Simulation summary

Compound & Space group & Method & Hole mass (harmonic mean over directions) [m_e] \\
\hline
monoclinic ordered Pb$_2$MgS$_{1.5}$Se$_{1.5}$ & C2/m, no. 12 & PBEsol & 0.230 \\